Compound, Case, Functional, Remark, Reverse activation barrier from the separately adsorbed products [eV]
the reaction MoOF4* → MoOF3* + F* on Mo(110) precovered with 10.7 O per nm², 1.12 nm² cell, optB88-vdW//rev-vdW-DF2, "the same calculation in rev-vdW-DF2 missed its lab check on clean surfaces' barriers; the layer rearranges into a higher form than its reference, and a lower one may exist; the layer has a lower arrangement that the search missed", 1.14